| Formula | Space group | Case | Theory | Result |
|---|---|---|---|---|
| Pb4SnSe5(100) | I4/mmm, tetragonal | 6.4 Å thick | HSE06 | E_vac − E_F 3.88 eV |
| NiAs-type CrSb(11-20) | - | 5.9 Å thick | GGA-PBEsol | average distance from each atom to its closest neighbor 2.659 Å; z_max − z_min of the slab's atomic positions 3.918 Å; shortest interatomic distance 2.656 Å |
| CdCr2S4 | I4_1/amd, tetragonal | cadmium-site iron, 1 out of 4 | r²SCAN | cell length a 7.221 Å; unit cell dimension c 10.23 Å; mean dopant–neighbour distance over the 4 closest atoms 2.349 Å; lattice volume change on a per-atom basis -1.925 % |
| WMoO6 | P4mm | under -1.6% of biaxial strain in the (001) plane | GGA-PBEsol | cell length a 5.219 Å; unit cell dimension c 4.034 Å |